Computed values

crystal, system, functional, remark, "relaxed depth d of the Cl that remains, measured down from the host's highest atom [Å]", count of broken slab bonds among the remaining atoms after relaxation, "number of bonds newly made in the slab between the atoms left, after relaxation"
"initially bare Si(100), with buckled dimers (p(2×2)), after adding 13.5 F per nm²", "one impact of a neutral 25 eV Cl atom, incident along the normal, aimed at a point 0.1 Å from the highest Si atom, on a line that passes 1.30 Å from F 0.8 Å above the top and 1.50 Å from F 0.6 Å above the top, slab at 0 K", r2SCAN molecular dynamics, "not checked against measurements; one trajectory, not a mean", -1.4, 5, 5